Computed values

Ni2CuAl2(11-20) (P3m1, No. 156), 4.0 Å film | r²SCAN | mean distance to the nearest neighbour: 2.368 Å | distance between the film's outermost nuclei: 2.334 Å | shortest distance between two atoms: 2.344 Å
MnCoPtGa (F-43m) | PBEsol | volume: 13.0 Å³/atom